Calculated properties

compound & symmetry & method & result \\
\hline
yttrium nickel rhodium germanide (Y2NiRh3Ge4) & P-4m2, #115 & r2SCAN & net moment 0.1 μB/atom \\
La4GeAsS2 & P2/m, #10 & r²SCAN+rVV10 & plasma frequency 3.26 eV; rms Fermi velocity 6.44 ×10⁵ m/s; resistivity times mean free path 29.8 ×10⁻¹⁶ Ω m²; lowest plasma frequency 3.24 eV; highest plasma frequency 3.29 eV; resistivity times mean free path along best axis 29.3 ×10⁻¹⁶ Ω m² \\
NiRhPd intermetallic & Cm, #8 & r2SCAN & mean Bader charge (Ni) 0.23 e; mean Bader charge (Rh) -0.07 e; mean Bader charge (Pd) -0.16 e \\
SiPF & P3m1, #156 & r²SCAN+rVV10 & nearest neighbours (Si–F) 1.60 Å; nearest neighbours (Si–P) 2.24 Å \\
KAgSeCl6 & P312 & r²SCAN+rVV10 & electron density of states mass 7.0 m_e; effective density of conduction states at 300 K 4.6e+20 per cm³; distance to the next conduction band 0.05 eV; hole mass 7.7 m_e; hole density of states mass 10 m_e; effective density of valence states at 300 K 8.5e+20 per cm³ \\
Cu4Au3Zn2 intermetallic & P-1, #2 & r2SCAN & shear modulus 31.3 GPa; Young's modulus 87.8 GPa; Poisson ratio 0.40; density 12.8 g/cm³; hydrostatic bulk modulus 147 GPa; universal anisotropy index 2.5 \\
TbAg3(CN)6·3H2O & P6_3/mcm, #193 & r²SCAN+rVV10 shifted to the HSE06 gap & refractive index at long wavelengths 1.88; electronic permittivity 3.52; refractive index at 589 nm 1.96; birefringence at long wavelengths 0.105; birefringence at 589 nm 0.049; Abbe number 12 \\
Sc3MgFe2 intermetallic & P4/mmm, #123 & r2SCAN & shear modulus 41.2 GPa; Young's modulus 102 GPa; Poisson ratio 0.24; density 3.89 g/cm³; hydrostatic bulk modulus 64.4 GPa; universal anisotropy index 0.18 \\
aluminum oxide (Al2O3) & P2/c, #13 & r²SCAN shifted to the HSE06 gap & onset of direct absorption at 1 per μm 6.76 eV; theoretical onset above band gap 0.45 eV; onset of direct absorption at 10 per μm 8.27 eV; direct absorption at 589 nm 0.00 per μm; efficiency of an ideal solar cell 0.5 μm thick by direct absorption 0.0 % \\
hafnium zinc germanide (HfZnGe2) & P4/nmm, #129 & r2SCAN & permittivity at 633 nm (ε1) 2.9; permittivity at 633 nm (ε2) 27 \\
Y6GeAs2S3 & C2/m & r2SCAN & field gradient Vzz (Ge) 0.80 ×10²¹ V/m²; field gradient's asymmetry (Ge) 0.42; quadrupole coupling size (Ge) 3.77 MHz; highest NQR line (Ge) 0.619 MHz; field gradient Vzz (As) 1.80 ×10²¹ V/m²; field gradient's asymmetry (As) 0.19 \\
lithium barium niobium oxide (LiBa5Nb4O15) & R-3m, #166 & HSE06 & sizes of the largest moments within atomic spheres (Nb) 0.21 μB \\
Mg5IrAu intermetallic & P4/mmm, #123 & r2SCAN & mean Bader charge (Mg) 1.50 e; mean Bader charge (Ir) -4.56 e; mean Bader charge (Au) -2.94 e \\
Mg5Au6Ga intermetallic & Immm, #71 & r2SCAN & plasma frequency 7.07 eV; rms Fermi velocity 11.4 ×10⁵ m/s; resistivity times mean free path 11.6 ×10⁻¹⁶ Ω m²; lowest plasma frequency 6.69 eV; highest plasma frequency 7.40 eV; resistivity times mean free path along best axis 10.7 ×10⁻¹⁶ Ω m² \\
SnMo(PO4)2 & C2/m, #12 & r²SCAN+U & hole mass (at 11° from c) 2.2 m_e; hole mass (along b) 3.8 m_e; hole mass (at 11° from the normal to the bc plane) 4.9 m_e \\
Pd2Pt3Zn4 intermetallic & P-3m1, #164 & r2SCAN & interband ε2 (0.5 eV) 73; interband ε2 (0.75 eV) 67; interband ε2 (1 eV) 40; interband ε2 (1.25 eV) 27; interband ε2 (1.5 eV) 21; interband ε2 (2 eV) 14 \\